crystal  space group  case  functional  remark  result
Cd₄SeS₃  R3m  Hᵢ  DD-RSH-CAM  -  (+/0) level relative to the valence band maximum 2.20 eV; (+/0) level's depth below the conduction band minimum 0.02 eV; (0/−) level relative to the valence band maximum 2.21 eV; (0/−) level's depth below the conduction band minimum 0.02 eV
m-hafnium dioxide  -  N_O-Hᵢ  PBE0  -  (2+/0) level relative to the valence band maximum 1.96 eV; (0/2−) level relative to the valence band maximum 4.97 eV
Y₃GaS₆  Cmc2₁  Ga_S, site 4a at 0 0.46 0.77  DD-RSH-CAM  further charges may be stable  (0/−) level relative to the valence band maximum 2.58 eV; (0/−) level's depth below the conduction band minimum 0.96 eV; (−/2−) level relative to the valence band maximum 3.05 eV; (−/2−) level's depth below the conduction band minimum 0.49 eV; (2−/3−) level relative to the valence band maximum 3.45 eV; (2−/3−) level's depth below the conduction band minimum 0.09 eV
spinel magnesium orthogermanate  -  Li_Mg  HSE06  further charges may be stable  (0/−) level relative to the valence band maximum 0.91 eV; (0/−) level's depth below the conduction band minimum 4.31 eV